Computed values

With r2SCAN+rVV10 with HSE06 band edges, we obtain for cubic CdTe(100) on top of cubic CaO(100) a valence-band edge of CdTe above that of CaO of 1.49 eV and a conduction-band edge of CdTe above that of CaO of -2.54 eV.